Calculated properties

Calculations on Pnma SnS(100) on I4/m Ga2Te5(100) with r2SCAN+rVV10 yield a work of separation of 0.22 J/m², a shortest distance across of 3.52 Å and an interface dipole of -0.01 eV.
With r2SCAN+rVV10, we obtain for Cmcm YSi(010) on I4/mmm VNi3(112) a work of separation of 2.98 J/m², a shortest distance across of 2.37 Å and a contact potential of -2.66 eV.
Calculations on the Si3Ge(210) (P-4m2) [diamond structure (310)]/PbTiO3(100) (P4mm) interface with r2SCAN+rVV10 yield a work of separation of 1.30 J/m², a shortest distance across of 1.69 Å and an interface dipole of 1.31 eV.
Calculations on the La2O2Te(101) (I4/mmm)/InSe(0001) (P-6m2) interface with r2SCAN+rVV10 yield a work of separation of 0.36 J/m², a shortest distance across of 3.29 Å and an interface dipole of -1.35 eV.
With r2SCAN+rVV10, we obtain for the ZrB2(11-20) (P6/mmm)/HfO2(100) (Pca2_1) interface (remark: this method failed a lab check: work of separation) a work of separation of 2.31 J/m².
Calculations on the ErSb(100) (Fm-3m)/InTe(100) (Fm-3m) interface with r2SCAN+rVV10 yield a work of separation of 0.98 J/m², a shortest distance across of 3.04 Å and a contact potential of -0.33 eV.
Calculations on the Au(110) (Fm-3m)/InP(110) (F-43m) interface with r2SCAN+rVV10 (remark: this method failed a lab check: work of separation) yield a work of separation of 1.58 J/m².
With r2SCAN+rVV10, we obtain for the TaNi2(110) (I4/mmm)/Ag(111) (Fm-3m) interface a work of separation of 2.89 J/m², a shortest distance across of 2.58 Å and a contact potential of 0.40 eV.
With r2SCAN+rVV10, we obtain for Ba(110) on LaAlO3(10−10) (rhombohedral perovskite structure) (remark: this method failed a lab check: a work of adhesion's change between two substrates) a work of separation of 1.00 J/m², a work of adhesion (at most twice the metal's surface energy) of 0.80 J/m² and a contact angle of 0 degrees.
With r2SCAN+rVV10, we obtain for R-3m Ba2NF(0001) on Fm-3m CaF2(111) a work of separation of 0.77 J/m², a shortest distance across of 2.16 Å and an interface dipole of 0.72 eV.
Calculations on Pnnm RuAs2(010) on F-43m GaP(110) with r2SCAN+rVV10 yield a work of separation of 1.68 J/m², a shortest distance across of 2.46 Å and an interface dipole of -0.27 eV.
Calculations on Fd-3m YNi2(100) on I4/mcm TlInSe2(110) with r2SCAN+rVV10 (remark: this method failed a lab check: work of separation) yield a work of separation of 2.18 J/m².
With r2SCAN+rVV10, we obtain for the TaN(10-10) (P-6m2)/CsPbBr3(010) (Pnma) interface (remark: this method failed a lab check: work of separation) a work of separation of 0.45 J/m².
Calculations on the TaC(100) (Fm-3m)/CaSnO3(001) (Pnma) interface with r2SCAN+rVV10 (remark: this method failed a lab check: work of separation) yield a work of separation of 2.28 J/m².
Calculations on IrO2(110) (rutile structure) covered by Rh(001) with r2SCAN+rVV10 yield a work of separation of 2.84 J/m², a work of adhesion (at most twice the metal's surface energy) of 2.84 J/m², a contact angle of 94 degrees and a spacing of 1.49 Å.
Calculations on Pm-3m VRh3(110) on P21/c La2Si2O7(011) with r2SCAN+rVV10 (remark: this method failed a lab check: work of separation) yield a work of separation of 1.55 J/m².